formula & case & functional & remark & infrared intensity (per cell, field normal to the surface) [km/mol] \\
\hline
clean Si(001)-2×1 & band of the As-H stretch of AsH2 bonded to Ge (the higher in wavenumber of 2 such; one mode per cell) at the reacting site after the step AsH3(g) → AsH2* + H* (at neighbouring atoms of two dimers in one row (bare Ge and bare Ge)), 2.4 nm² cell & r²SCAN+rVV10 & not checked against measurements; this method's intensities are noisy on Si and Ge, and weak ones by twofold or more; the product may have lower forms & 4.5 \\
amorphous SiO2 with 4.1 OH per nm² & band of the rock of CH3 bonded to N (mixed with the antisymmetric N-C stretch of CH3 bonded to N; the 4th highest in wavenumber of 6 such; one mode per cell) at the reacting site after the step O-H* + SiMe2(NMe2)2 → O-SiMe(NMe2)2* + CH4, 1.5 nm² cell & rev-vdW-DF2 & not checked against measurements; one small patch, and a learned potential made the glass; the product may have lower forms & 0.7 \\